First-principles data

| crystal | symmetry | theory | Ag-4d N(EF) per eV per Ag atom | Cl-3p N(EF) per eV per Cl atom |
|---|---|---|---|---|
| Cs2Ag2Cl5 | P4/mmm | r²SCAN+rVV10 | 0.30 | 0.17 |